First-principles data

At the r²SCAN+rVV10 level, FeTa2Se6 (space group P-31m) shows a net spin moment of 0.00 Bohr magnetons per atom. According to r2SCAN, CsH₂P₃O₉ (space group #1) has a net spin moment of 0.00 Bohr magnetons per atom. At the r2SCAN level, KCs₂OF (space group #2) shows a crystal density of 4.02 g/cm³, a decomposition energy (negative if stable) of 42 meV atom⁻¹ and a cohesive energy of 2.99 eV atom⁻¹. According to an optimally tuned hybrid, lithium calcium nitride (LiCaN) (space group #62) has a calculated bandgap of 2.65 eV. At the PBE level, NaLuO2 (space group P63/mmc) shows a calculated smallest valence-to-conduction band separation at the same k-point of 3.36 eV. According to PBE, MgRu2P2 (space group I4/mmm) has a net spin moment of 0.00 Bohr magnetons per atom. According to r²SCAN+rVV10, Mn₂NaAsTe (space group #11) has an enthalpy of formation of -0.64 eV atom⁻¹. At the r²SCAN+rVV10 level, La(OH)₃·5H₂O (space group #8) shows an enthalpy of formation of -1.34 eV atom⁻¹.